At the RPBE ΔSCF on r2SCAN+rVV10 geometries level, a Ga atom (bonded to 3 C, and to O of the surface) of intact adsorbed GaMe3 on 0.5 ML O(3-fold hollow)/Mo(110)-(2×1) (coverage 0.89 per nm²) (remark: not checked against measurements; at best metastable, as a reacted form is lower) shows a core-level Ga 2p3/2 binding-energy shift (relative to Ga bonded to 3 C in gaseous GaMe3, after adding the adsorbate-free surface's work function) of -1.56 eV.
According to LAK on r2SCAN geometries, a Zn atom (neighbours O at 1.92, 1.92 and 1.97 Å; H at 1.80 and 1.92 Å; nearest metal Zn at 2.94 Å; 1.8 Å from the defect) at an O vacancy holding two H (charge +1; as two H on metals; the missing O was bonded to 1 In, 1 Ga and 2 Zn; nearest metals Ga at 1.7 Å, Zn at 1.9 Å, Zn at 2.3 Å, In at 2.8 Å and Zn at 3.5 Å) in amorphous In-Ga-Zn-O (In:Ga:Zn = 1:3:2) (remark: a learned potential made the glass; this form is never the stable one in HSE06) has a s-orbital spin population in the atom's PAW sphere of -0.004 electrons, a p-orbital spin population in the atom's PAW sphere of 0.011 electrons and a d-projected spin population within the atomic PAW sphere of 0.049 electrons.